{"formula": "Ba4 O6 Rh1", "sg": "I4/mmm", "case": "La substitutional on Ba (La(Ba)) (6-fold site), substituted fraction x = 1/12", "xc": "r2SCAN", "substitution energy E_sub [eV]": -2.62}
{"formula": "Be1 Ge1 Na2 Se4", "sg": "I-4", "xc": "HSE06", "remark": "doubtful", "me* [m₀]": 0.28}